DFT results

Formula; Symmetry; System; Functional; Remark; Formation energy E_f [eV]
Pd2AuAg2In2; C2/m; neutral boron interstitial (B(i)), 28-atom supercell, referenced to the pure elements; PET-OMat-S (machine-learned potential); -; 1.28
MgTaRh2; I4/mmm; neutral magnesium vacancy defect (Vac(Mg)), 32-atom supercell, referenced to the pure elements; hybrid DFT (HSE06); doubtful: it includes the strain energy of another functional's geometry; 2.29
ordered Y3Ta0.5Nb0.5O7; C2/m; neutral oxygen vacancy defect (Vac(O)) (site 1 of 5), 44-atom supercell, referenced to the pure elements; DFT (PBEsol); -; 5.63
BaAlSnH; P3m1; neutral tin vacancy defect (Vac(Sn)), 36-atom supercell, referenced to the pure elements; DFT-LDA; doubtful: it includes the strain energy of another functional's geometry; 2.89
ScInN2; Pmc21; neutral Sc interstitial, 32-atom cell, from the pure elements; r²SCAN+D3(BJ)-ATM; doubtful: it includes the strain energy of another functional's geometry; 1.78
ordered Ga0.8Al0.2Sb; I-4; neutral antimony vacancy defect (Vac(Sb)) (next to 4 Ga), 30-atom supercell, referenced to the pure elements; hybrid DFT (HSE06); doubtful: it includes the strain energy of another functional's geometry; 3.77
Zr4InTe8; R-3m; neutral tellurium vacancy defect (Vac(Te)) (3-fold site), 26-atom supercell, referenced to the pure elements; optB88-vdW; doubtful: it includes the strain energy of another functional's geometry; 3.01
ordered In0.25Al0.75As0.375Sb0.625; R3m; neutral aluminum vacancy defect (Vac(Al)) (site 4 of 6), 48-atom supercell, referenced to the pure elements; SevenNet-0+D3(BJ) (machine-learned potential); -; 2.41
Li4NpO5; I4/m; neutral interstitial lithium (Li(i)), 30-atom supercell, referenced to the pure elements; DFT (r2SCAN); doubtful: it includes the strain energy of another functional's geometry; -0.60
CuZnCr4S8; F222; neutral antisite copper on the sulfur sublattice (Cu(S)) (next to 3 Cr and 1 Cu), 28-atom supercell, referenced to the pure elements; DFT (PBEsol); -; 2.99
SrGa2O4; I-42d; neutral O vacancy, 28-atom cell, from the pure elements; MACE-MPA-0 (machine-learned potential); -; 4.67
SrAl2Te4; Cccm; neutral antisite aluminum on the tellurium sublattice (Al(Te)) (site 2 of 2), 28-atom supercell, referenced to the pure elements; DFT (PBEsol); doubtful; 3.63
SnGe3Si6; Imm2; neutral Ge vacancy (site 3 of 3), 30-atom cell, from the pure elements; hybrid DFT (HSE06); doubtful: it includes the strain energy of another functional's geometry; 1.50
ordered MgHf0.5Zr0.5Rh2; P4/mmm; neutral magnesium vacancy defect (Vac(Mg)) (site 1 of 2), 32-atom supercell, referenced to the pure elements; r²SCAN+SOC; doubtful: it includes the strain energy of another functional's geometry; 2.59
Hf2RuZn; P4/mmm; neutral antisite zinc on the ruthenium sublattice (Zn(Ru)), 32-atom supercell, referenced to the pure elements; DFT (PBEsol); -; 1.02
Fr2NaAsBr6; Fm-3m; neutral Fr vacancy, 40-atom cell, from the pure elements; LAK; doubtful: it includes the strain energy of another functional's geometry; 5.35
TiTaGe; I4/mmm; neutral tantalum vacancy defect (Vac(Ta)), 30-atom supercell, referenced to the pure elements; DFT (r2SCAN); -; 1.43
LaRhGa; P63/mmc; neutral Rh vacancy, 24-atom cell, from the pure elements; AM05; doubtful: it includes the strain energy of another functional's geometry; 1.78
CdSn5Se6; C2/m; neutral antisite selenium on the tin sublattice (Se(Sn)) (site 3 of 3), 36-atom supercell, referenced to the pure elements; MS-PBEl; doubtful: it includes the strain energy of another functional's geometry; 1.05
ordered Sn0.4Ge0.2Si0.4; P1; neutral antisite tin on the germanium sublattice (Sn(Ge)) (next to 2 Si and 2 Sn), 30-atom supercell, referenced to the pure elements; DFT (r2SCAN); -; 0.07
LaIrRhSnP; P4/nmm; neutral La vacancy, 30-atom cell, from the pure elements; DFT (PBEsol); -; 4.69
YPd6Ga4; P-6m2; neutral Ga vacancy (9-fold site), 33-atom cell, from the pure elements; PET-MAD-S 1.6 (machine-learned potential); -; 2.32
BaPd4SnP2; P4/mmm; neutral antisite phosphorus on the tin sublattice (P(Sn)), 32-atom supercell, referenced to the pure elements; DFT (PBEsol); -; 0.44
Ca2LaSe3; P-3m1; neutral boron interstitial (B(i)), 24-atom supercell, referenced to the pure elements; PET-OMat-S (machine-learned potential); -; 2.91